Computed values

With DFT (r2SCAN), we obtain for an O atom (bonded to 2 In and 2 Ga; 3.04 Å from the defect) at an O vacancy holding one H (charge +1; as H on metal; the missing O was bonded to 2 In, 1 Ga and 1 Zn; nearest metals Ga at 2.0 Å, In at 2.3 Å, Zn at 2.3 Å, In at 2.4 Å and Zn at 3.3 Å) in amorphous InGaZnO4 (remark: such values missed their lab check; a learned potential made the glass) a ¹⁷O QCC (C_Q) of -2.63 MHz and an EFG asymmetry parameter η of 0.44.

Calculations on an O atom (bonded to 2 In and 1 Ga; 2.68 Å from the defect) at interstitial H (charge -1; as H on metal; nearest metals Ga at 1.5 Å, In at 3.0 Å, In at 3.0 Å, Ga at 3.1 Å and Ga at 3.2 Å) in amorphous In-Ga mixed oxide with a molar In-to-Ga ratio of 1:2 with LAK on r2SCAN geometries (remark: such values missed their lab check; a learned potential made the glass; usually not the lowest form at this charge) yield a ¹⁷O QCC (C_Q) of 5.23 MHz.

Calculations on an O atom (bonded to 1 Ga and 2 Zn; 2.93 Å from the defect) at interstitial H (charge -1; as H on metal; nearest metals Zn at 1.7 Å, Ga at 1.9 Å, Ga at 2.5 Å, Ga at 2.8 Å and Zn at 3.1 Å) in amorphous InGaZnO_x (In/Ga/Zn molar ratio 1/2/1) with HSE06 on r2SCAN geometries (remark: such values missed their lab check; a learned potential made the glass; usually not the lowest form at this charge; includes a lasting rearrangement of the glass) yield a ¹⁷O QCC (C_Q) of 5.22 MHz.

With r2SCAN with semicore states, we obtain for an O atom (bonded to 1 In, 2 Ga and 1 Zn at 1.88 to 2.10 Å) in amorphous InGaZnO_x (In/Ga/Zn molar ratio 2/2/1) (defect-free, quenched sample 7) (remark: such values missed their lab check; a learned potential made the glass) a ¹⁷O QCC (C_Q) of 3.96 MHz.

Calculations on an O atom (bonded to 2 Ga and 1 Zn; 3.84 Å from the defect) at interstitial H (charge -1; as a hydroxyl; nearest metals Ga at 2.4 Å, In at 2.7 Å, In at 2.8 Å, Ga at 3.1 Å and Zn at 3.4 Å) in amorphous InGaZnO_x (In/Ga/Zn molar ratio 1/3/2) with HSE06 on r2SCAN geometries (remark: such values missed their lab check; a learned potential made the glass; metals trap two of the electrons, and in HSE06 such forms are almost never as stable as charge +1) yield a ¹⁷O QCC (C_Q) of 5.93 MHz.

With DFT (r2SCAN), we obtain for an O atom (bonded to 1 In, 1 Ga and 1 Zn; 3.85 Å from the defect) at an O vacancy holding two H (charge 0; as two H on metals; the missing O was bonded to 2 In and 1 Ga; nearest metals Ga at 1.8 Å, In at 2.1 Å, Zn at 3.0 Å, In at 3.2 Å and Zn at 3.4 Å) in amorphous InGaZnO_x (In/Ga/Zn molar ratio 5/1/6) (remark: such values missed their lab check; a learned potential made the glass; includes a lasting rearrangement of the glass) a ¹⁷O QCC (C_Q) of -4.69 MHz and an EFG asymmetry parameter η of 0.77.

Calculations on an O atom (bonded to 4 In at 2.12 to 2.32 Å) in amorphous In-Zn mixed oxide with a molar In-to-Zn ratio of 1:1 (defect-free, quenched sample 4) with r2SCAN with semicore states (remark: such values missed their lab check; a learned potential made the glass) yield a ¹⁷O QCC (C_Q) of -1.62 MHz.

Calculations on an O atom (bonded to 3 In and 1 Zn at 2.07 to 2.44 Å) in amorphous InGaZnO_x (In/Ga/Zn molar ratio 3/2/1) (defect-free, quenched sample 2) with DFT (r2SCAN) (remark: such values missed their lab check; a learned potential made the glass) yield a ¹⁷O QCC (C_Q) of 2.92 MHz and an EFG asymmetry parameter η of 0.10.

With r2SCAN with semicore states, we obtain for an O atom (bonded to 3 In and 1 Ga at 1.94 to 2.55 Å) in amorphous InGaZnO_x (In/Ga/Zn molar ratio 4/1/1) (defect-free, quenched sample 4) (remark: such values missed their lab check; a learned potential made the glass) a ¹⁷O QCC (C_Q) of 3.03 MHz.

Calculations on an O atom (bonded to 2 Ga and 1 Zn; 3.62 Å from the defect) at interstitial H (charge +1; as a hydroxyl; nearest metals Zn at 2.4 Å, Ga at 2.5 Å, In at 2.7 Å, Zn at 2.8 Å and Ga at 3.1 Å) in amorphous InGaZnO_x (In/Ga/Zn molar ratio 2/1/1) with LAK on r2SCAN geometries (remark: such values missed their lab check; a learned potential made the glass) yield a ¹⁷O QCC (C_Q) of 4.44 MHz.

With HSE06 on r2SCAN geometries, we obtain for an O atom (bonded to 2 In and 1 Ga; 3.63 Å from the defect) at interstitial H (charge -1; as a hydroxyl; nearest metals In at 2.6 Å, In at 2.8 Å, In at 2.8 Å, In at 2.9 Å and Ga at 3.0 Å) in amorphous In-Ga mixed oxide with a molar In-to-Ga ratio of 3:1 (remark: such values missed their lab check; a learned potential made the glass; the structure isn't a minimum in HSE06; it may ionize in a larger cell; metals trap two of the electrons, and in HSE06 such forms are almost never as stable as charge +1; includes a lasting rearrangement of the glass) a ¹⁷O QCC (C_Q) of 5.04 MHz.

Calculations on an O atom (bonded to 2 In and 2 Zn at 1.90 to 2.25 Å) in amorphous InGaZnO_x (In/Ga/Zn molar ratio 2/1/3) (defect-free, quenched sample 1) with r2SCAN with semicore states (remark: such values missed their lab check; a learned potential made the glass) yield a ¹⁷O QCC (C_Q) of 1.32 MHz.